Crystal  Space group  Case  Method  Remark  Result
BiSb₃Se₄Te₂  Cm  -  r2SCAN+rVV10  doubtful: it includes the strain energy of another functional's geometry  formation energy -0.23 eV atom⁻¹
Ag₂RuSc₃  -  (110) thin film, ~9 Å thick, indexed on the ordered crystal's axes, outermost Ag replaced by Cd  r2SCAN  -  work function 4.02 eV
MoSb₄V  Cm  substitutional Re on the Mo site (Re_Mo), sublattice concentration 1/6  optB86b-vdW  doubtful: it includes the strain energy of another functional's geometry  substitution energy E_sub 0.94 eV
GeMnSc  P31m  neutral Sc on the Mn site (Sc_Mn), periodic cell with 27 atoms  HSE12s  -  N(E) within ~0.4 eV of EF 0.346 states/eV per atom; DOS spin polarization near EF -75.11 %; net spin magnetisation per cell 29.59 Bohr magnetons; highest spin moment of any atom 4.275 Bohr magnetons
Sc4As3S  Cmmm  neutral S vacancy, 32-atom cell, from the pure elements  PET-OMat-S (machine-learned potential)  -  formation energy 4.24 eV
antiperovskite InLa₃N  Pm3̄m  substitutional C on the N site (C_N), 25% C-doped  LDA  -  N(E) within ~0.4 eV of EF 0.629 states/eV per atom
Ti₂V₁₁  R3̄m  -  HSEsol  -  N(E) within ~0.4 eV of EF 0.847 states/eV per atom
RbLiGeF6  P312  (11-20) surface, 10.4 Å film  HSE06  -  calculated lowest direct bandgap 5.697 eV